Within rev-vdW-DF2, Al(CH3)ClI adsorbed on Al/Cu-terminated θ-CuAl2(101) is found to have a r(Al–Cl) within the adsorbate of 2.43 Å and a r(Al–I) within the adsorbate of 2.72 Å.